Calculated properties

- CoGeO3 [C2/c]: r2SCAN+U magnetic moment per atom 0.00 μB per atom